Within r²SCAN, TaInCoSe$_3$ (P2$_1$/m, No. 11) is found to have a bare plasma frequency ω$_{pl}$ of 1.09 eV, an rms electron group velocity at E$_F$ of 2.39 ×10⁵ m/s, a ρ$_0$ × λ of 106 ×10⁻¹⁶ Ω m², a smallest principal plasma frequency of 0.63 eV, a ħω_p (max) of 1.56 eV and a resistivity–mean free path product along the best axis of 57.0 ×10⁻¹⁶ Ω m².

Sc4Mg3Au (P4/mmm) was studied in r²SCAN, where its bare plasma frequency ω$_{pl}$ equals 3.53 eV, its rms electron group velocity at E$_F$ equals 4.11 ×10⁵ m/s, its ρ$_0$ × λ equals 17.4 ×10⁻¹⁶ Ω m², its smallest principal plasma frequency equals 3.22 eV, its ħω_p (max) equals 3.68 eV and its resistivity–mean free path product along the best axis equals 15.7 ×10⁻¹⁶ Ω m².

Within r²SCAN, Pt$_5$PdP (P4/mmm, No. 123) is found to have a bare plasma frequency ω$_{pl}$ of 5.21 eV, an rms electron group velocity at E$_F$ of 4.58 ×10⁵ m/s, a ρ$_0$ × λ of 9.56 ×10⁻¹⁶ Ω m², a smallest principal plasma frequency of 4.30 eV, a ħω_p (max) of 5.61 eV and a resistivity–mean free path product along the best axis of 8.43 ×10⁻¹⁶ Ω m².

ZnFe$_2$V (P4/mmm, No. 123) was studied in r²SCAN, where its bare plasma frequency ω$_{pl}$ equals 2.39 eV, its rms electron group velocity at E$_F$ equals 2.20 ×10⁵ m/s, its ρ$_0$ × λ equals 25.5 ×10⁻¹⁶ Ω m², its smallest principal plasma frequency equals 1.00 eV, its ħω_p (max) equals 2.84 eV and its resistivity–mean free path product along the best axis equals 18.0 ×10⁻¹⁶ Ω m².

SrCu6Sn6 (Immm) was studied in r²SCAN, where its bare plasma frequency ω$_{pl}$ equals 4.83 eV, its rms electron group velocity at E$_F$ equals 7.50 ×10⁵ m/s, its ρ$_0$ × λ equals 16.8 ×10⁻¹⁶ Ω m², its smallest principal plasma frequency equals 4.06 eV, its ħω_p (max) equals 5.18 eV and its resistivity–mean free path product along the best axis equals 14.4 ×10⁻¹⁶ Ω m².

BiHgSb (I4mm, No. 107) was studied in r2SCAN+rVV10, where its bare plasma frequency ω$_{pl}$ equals 7.82 eV, its rms electron group velocity at E$_F$ equals 13.9 ×10⁵ m/s, its ρ$_0$ × λ equals 11.9 ×10⁻¹⁶ Ω m², its smallest principal plasma frequency equals 5.04 eV, its ħω_p (max) equals 8.90 eV and its resistivity–mean free path product along the best axis equals 9.42 ×10⁻¹⁶ Ω m².

CoPd2 (Immm) was studied in r²SCAN, where its bare plasma frequency ω$_{pl}$ equals 6.38 eV, its rms electron group velocity at E$_F$ equals 5.99 ×10⁵ m/s, its ρ$_0$ × λ equals 8.43 ×10⁻¹⁶ Ω m², its smallest principal plasma frequency equals 5.61 eV, its ħω_p (max) equals 6.95 eV and its resistivity–mean free path product along the best axis equals 6.94 ×10⁻¹⁶ Ω m².

Within r²SCAN, Ir$_4$TiCa$_2$Ge$_3$ (P$\bar{4}$m2, No. 115) is found to have a bare plasma frequency ω$_{pl}$ of 3.10 eV, an rms electron group velocity at E$_F$ of 3.98 ×10⁵ m/s, a ρ$_0$ × λ of 21.0 ×10⁻¹⁶ Ω m², a smallest principal plasma frequency of 1.70 eV, a ħω_p (max) of 3.60 eV and a resistivity–mean free path product along the best axis of 15.6 ×10⁻¹⁶ Ω m².

Within r²SCAN, WRuP (Pnma) is found to have a bare plasma frequency ω$_{pl}$ of 3.25 eV, an rms electron group velocity at E$_F$ of 2.81 ×10⁵ m/s, a ρ$_0$ × λ of 14.0 ×10⁻¹⁶ Ω m², a smallest principal plasma frequency of 2.88 eV, a ħω_p (max) of 3.63 eV and a resistivity–mean free path product along the best axis of 11.2 ×10⁻¹⁶ Ω m².

Within r²SCAN, Ni$_4$TaB$_2$ (Cmmm, No. 65) is found to have a bare plasma frequency ω$_{pl}$ of 4.91 eV, an rms electron group velocity at E$_F$ of 3.51 ×10⁵ m/s, a ρ$_0$ × λ of 8.13 ×10⁻¹⁶ Ω m², a smallest principal plasma frequency of 4.73 eV, a ħω_p (max) of 5.12 eV and a resistivity–mean free path product along the best axis of 7.75 ×10⁻¹⁶ Ω m².

Within r²SCAN, body-centered cubic thallium is found to have a bare plasma frequency ω$_{pl}$ of 8.37 eV, an rms electron group velocity at E$_F$ of 13.3 ×10⁵ m/s and a ρ$_0$ × λ of 9.67 ×10⁻¹⁶ Ω m².

In$_2$AgBa$_8$ (C2/m, No. 12) was studied in r²SCAN, where its bare plasma frequency ω$_{pl}$ equals 1.21 eV, its rms electron group velocity at E$_F$ equals 1.94 ×10⁵ m/s, its ρ$_0$ × λ equals 69.3 ×10⁻¹⁶ Ω m², its smallest principal plasma frequency equals 0.81 eV, its ħω_p (max) equals 1.71 eV and its resistivity–mean free path product along the best axis equals 37.3 ×10⁻¹⁶ Ω m².